Calculated properties

Si hopping along O-Si⁴⁺-O at a Si(001)/SiO2 interface, model A (around 12: Si-O-Si 136° and 139°) was studied in HSE06 (VASP, on relaxed structures), where its formation energy relative to the atom in crystalline Si equals 2.80 eV. phosphorus diffusion via Si⁰–Si²⁺–O at the -3.1% strained Si(111)/SiO2 interface (model A, entry 60, d(Si–Si) = 2.39 Å, ∠Si–O–Si = 147°) was studied in r²SCAN (VASP, relaxed, force limit: 0.025, mesh: 3), where its formation energy relative to the atom in crystalline Si equals 1.01 eV. Within HSE, arsenic diffusion along the Si³⁺–O–Si⁴⁺ bridge (no. 4, bond angle 129°) in SiO2/Si(110) interface model A is found to have a formation energy relative to the atom in crystalline Si of 3.00 eV, an energy change in the hop of 0.220 eV and a migration barrier of 0.55 eV.